{"compound": "the reaction MoOCl4* + SiI3* → MoOCl3* + SiClI3* on Si-terminated hexagonal MoSi2(10-11)", "method": "RPBE//rev-vdW-DF2", "remark": "the surface itself rearranges; an adsorbate has partly split; the path may rise further; only an estimate, as no saddle converged; further bonds break past the saddle", "activation energy Ea (reference: reactants adsorbed separately) [eV]": 1.49}
{"compound": "the aqueous cleavage of the Si-Si bond of SiH(OSiH3)(SiH3)-SiH3 (a cluster model of silicon's native oxide) by HF2⁻ with NH4⁺", "system": "3 further explicit waters, etchant at 1 mol/L, its parts already together, associative path", "method": "ωB97M-V/SMD//B3LYP-D4", "remark": "this method missed its lab check; B3LYP-D4 and ωB97M-V disagree, so the saddle may be misplaced", "ΔE‡_elec(gas) contribution to ΔG‡ (25 °C) [kJ/mol]": 81.1, "continuum solvation contribution to the Gibbs energy of activation at 25 °C [kJ/mol]": -60.4, "ZPE part of the Gibbs barrier (25 °C) [kJ/mol]": 5.6, "thermal correction to ΔH‡ at 25 °C (ZPE not included) [kJ/mol]": 0.4, "contribution of the entropy of activation to ΔG‡ at 25 °C (−TΔS‡) [kJ/mol]": 53.3}
{"compound": "corundum (aluminum oxide)", "system": "La_Al-Hf_Al, charge +2, spin 1/2, about C1 symmetry, nucleus: O with 3 Al at 1.87 to 1.94 Å, 1 O at 2.08 Å and 1 La at 2.21 Å, 2.08 Å from the atom with the most spin", "method": "r2SCAN on HSE06 geometries", "CQ(¹⁷O) [MHz]": -4.88, "net unpaired spin inside the atomic Voronoi polyhedron [electrons]": 0.346}
{"compound": "the gas-phase reaction CH3CH2NH2 → C2H5 + NH2", "method": "ωB97M(2)//PBE0-D3(BJ)", "remark": "not checked against measurements", "enthalpy of reaction at 298 K [kJ/mol]": 361.4}
{"compound": "initially bare Cu(110), then modified (added Cl: 5.6 per nm²)", "system": "recoil ejection of Cl from the surface, kick along the outward normal to the Cl atom, which has 2 Cl-Cu bonds to the surface and is outermost, 0.72 nm² cell at 0 K, one trajectory after a recoil of 4.052 eV", "method": "r2SCAN molecular dynamics", "force on chlorine directed back towards the surface at 13.05 fs [eV/Å]": 2.22, "force on chlorine directed back towards the surface at 24.71 fs [eV/Å]": 2.02, "force on chlorine directed back towards the surface at 42.17 fs [eV/Å]": 1.33, "force on chlorine directed back towards the surface at 64.97 fs [eV/Å]": 0.77, "force on chlorine directed back towards the surface at 87.19 fs [eV/Å]": 0.34}
{"compound": "nickel monoaluminide (NiAl)", "space_group": "#221", "system": "under a constant hydrostatic pressure of 8 GPa, in tension along [100], other stresses relaxed, stress and strain counted from the hydrostatic state", "method": "r2SCAN", "remark": "past the first instability in r2SCAN", "spacing of the Ni-Ni neighbours stretched most by the load at 37.5% strain in tension [Å]": 3.880}
{"compound": "the reaction CCHCC* → CHC* + C2* on Ir(100)", "method": "harmonic transition-state theory on RPBE//rev-vdW-DF2", "log10 of the forward rate constant in s⁻¹ at 200 °C": -1.8, "log10 of the forward rate constant in s⁻¹ at 300 °C": 0.9, "log10 of the forward rate constant in s⁻¹ at 400 °C": 2.8, "log10 of the reverse reaction rate per site in s⁻¹ at unit coverages and 300 °C": 1.0}
{"compound": "β-gallium(III) oxide", "system": "point defect Ta_Ga, charge +1, spin 1/2, on the Ga site with 6 O at a mean 2.00 Å, about Cs symmetry, nucleus: Ga with 6 O at 1.91 to 2.08 Å, 3.14 Å from the atom with the most spin, mean of 2 alike", "method": "DD-PBE0 on HSE06 geometries", "remark": "sensitive to the k-mesh; the isotropic part lacks core polarization", "Fermi contact term for ⁶⁹Ga [MHz]": 305, "anisotropic part (A∥ − a_iso)/2 of the ⁶⁹Ga hyperfine interaction [MHz]": 2.87}
{"compound": "Si-O bond breaking in silicon oxynitride (modeled by the cluster SiF3-OSi(NH2)3) by H2O with assistance from H3PO4 in aqueous solution", "system": "3 further explicit waters, etchant at 1 mol/L, associative path", "method": "ωB97M-V/C-PCM//B3LYP-D4", "remark": "this method missed its lab check; the change with temperature is unreliable; another of the molecules may react from a side branch more easily", "log10(k_Eyring/s⁻¹) per bond at 80 °C with 1 mol/L etchant": 6.2}
{"compound": "second TS in the oxidation of the Ge-Sn linkage of the GeF3-SnH3 GeSn cluster by H2O2 in aqueous solution", "system": "3 further explicit waters, etchant at 1 mol/L, multistep oxidation; at this point: Sn-O forms, Ge-Sn breaks and Ge-O breaks", "method": "ωB97M-V/SMD//B3LYP-D4", "WBI(Ge–Sn_leaving)": 0.46, "IAO atomic charge at the Ge centre [e]": 1.16, "partial charge on the leaving tin from intrinsic atomic orbital analysis [e]": 0.93}
{"compound": "low-density a-InGaZnO4 (ρ = 4.75 g/cm³)", "system": "O atom (neighbours Zn at 1.94 Å (which has 4 O), Zn at 2.13 Å (4 O), In at 2.17 Å (4 O), In at 2.17 Å (5 O); 5.19 Å from the defect) at an O vacancy (charge +1; the missing O was bonded to 1 In, 1 Ga and 2 Zn; nearest metals Ga at 2.0 Å, In at 2.1 Å, Zn at 2.7 Å, Zn at 2.8 Å and In at 3.3 Å)", "method": "r2SCAN", "remark": "not checked against measurements; a learned potential made the glass; this form is never the stable one in HSE06", "¹⁷O Fermi contact term [MHz]": -68.2, "oxygen-17 principal hyperfine parameter A of smallest magnitude [MHz]": -58.0, "¹⁷O hyperfine tensor eigenvalue of second-largest magnitude [MHz]": -58.1, "largest-magnitude principal value of the ¹⁷O hyperfine tensor [MHz]": -88.6}
{"compound": "amorphous In-Ga-Zn oxide (In:Ga:Zn = 4:1:1)", "system": "O atom (bonded to 3 In; 3.98 Å from the defect) at interstitial H (charge -1; as a hydroxyl; nearest metals Zn at 2.4 Å, In at 2.5 Å, Zn at 2.7 Å, In at 2.8 Å and In at 3.0 Å)", "method": "LAK on r2SCAN geometries", "remark": "such values missed their lab check; a learned potential made the glass; it may ionize in a larger cell; metals trap two of the electrons, and in HSE06 such forms are almost never as stable as charge +1", "¹⁷O quadrupole coupling constant (C_Q) [MHz]": 4.80}
{"compound": "gas-phase reaction Rh(Me-amd)(CO)2 + NH3 → Rh(NH2)(CO)2 + HMe-amd", "system": "Me-amd: N,N'-dimethylacetamidinato", "method": "transition-state theory on CCSD(T)//PBE0-D3(BJ)", "remark": "not checked against measurements; the saddle lies below the separated products; the reactants first form a complex; the barrier from the reactants' complex may be much higher", "log10 of the pseudo-first-order rate coefficient (s⁻¹) at 400 °C under 100 Pa of the co-reactant": -1.7}
{"compound": "Si(111) with singly terminated top-layer atoms (0.9 per nm² carrying I instead of H, any others keeping H)", "system": "recoil ejection of SiI from the surface, kick along the outward normal to the group SiI as a whole, which has 3 Si-Si bonds to the surface and whose Si lies 2.49 Å below the highest atom, 1.15 nm² cell at 0 K, one trajectory after a recoil of 30.81 eV", "method": "r2SCAN molecular dynamics", "magnetic moment summed over the atomic spheres of the SiI at 63.31 fs [μ_B]": 0.16, "magnetic moment summed over the atomic spheres of the SiI at 73 fs [μ_B]": 0.16}
{"compound": "zinc-blende gallium(III) phosphide", "space_group": "#216", "system": "V_P-V_Ga, charge -2", "method": "r2SCAN", "mean Bader charge on 2 Ga atoms at 2.6 Å from the defect centre [e]": 0.55, "mean Bader charge on 2 P atoms at 2.7 Å from the defect centre [e]": -0.69, "P Bader charge (one atom, 2.8 Å from the defect center) [e]": -0.70, "Ga Bader charge (one atom, 3.2 Å from the defect center) [e]": 0.71, "mean Bader charge on 2 P atoms at 3.8 Å from the defect centre [e]": -0.79, "mean Bader charge on 2 Ga atoms at 3.9 Å from the defect centre [e]": 0.77}
{"compound": "the reaction SiCHCH2* → CH2CH* + Si* on Al/Cu-terminated η2-CuAl(001) (axes b < c < a)", "method": "harmonic transition-state theory on RPBE//rev-vdW-DF2", "log10 of the forward rate constant in s⁻¹ at 200 °C": 7.6, "log10 of the forward rate constant in s⁻¹ at 300 °C": 8.6, "log10 of the forward rate constant in s⁻¹ at 400 °C": 9.3, "log10 of the reverse reaction rate per site in s⁻¹ at unit coverages and 300 °C": 6.7}